Calculated properties

mBEEF run on LaPd₂F₈ in C2/m (remark: doubtful: a missing or small moment may come from starting with too little spin, or none) finished: N(E) within ~0.4 eV of E_F = 0.231 states/eV per atom
r2SCAN+SOC run on Ca₄PBr₅ in C2/m (remark: doubtful) finished: harmonic mean of the directional hole effective masses = 0.926 m_e
optB88-vdW run on MnFe4Co2 in Fmm2 (remark: doubtful: it includes the strain energy of another functional's geometry) finished: E_form = 0.03 eV atom⁻¹
PET-OMat-S+D3(BJ) (machine-learned potential) run on Cd3ZnSTe3 in Amm2 finished: E_form = -0.38 eV atom⁻¹
PBEsol run on La₃Al₂O₇ in I4/mmm finished: N(E) within ~0.4 eV of E_F = 0.227 states/eV per atom
HISS run on AlBN₂ in Pc, (010) surface plane, 11.3 Å film finished: calculated smallest direct gap = 5.248 eV
HSE06 run on Hf₂NbAl in Cmcm, neutral Hf self-interstitial (Hfᵢ), 32-atom cell, from the pure elements (remark: doubtful: it includes the strain energy of another functional's geometry) finished: formation energy = 4.82 eV
PET-OMat-S (machine-learned potential) run on Cs₂NbSBr₅ in I4mm, neutral missing Br atom (V_Br) (site 1 of 2), 36-atom cell, from the pure elements finished: formation energy = 1.21 eV
HSEsol run on PbCd2ZnSe4 in Cm, (010) surface, 8.5 Å film finished: E_vac − E_CBM = 3.63 eV
MACE-MPA-0 (machine-learned potential) run on Pt₂NiCuAl₆ in P3m1 finished: VRH shear modulus G = 69.26 GPa, polycrystalline Young's modulus (Hill) = 178.1 GPa, elastic constant C11 = 218.2 GPa, elastic constant C12 = 93.09 GPa, elastic constant C13 = 88.06 GPa, elastic constant C33 = 275.9 GPa
rVV10 run on Ta3WS6Se2 in Imm2 finished: N(E) within ~0.4 eV of E_F = 0.540 states/eV per atom
HSE06 run on NbW3Si8 in P4/mmm, Zn substituting for Si (site 4 of 4), 1 in 32 finished: N(E) within ~0.4 eV of E_F = 0.170 states/eV per atom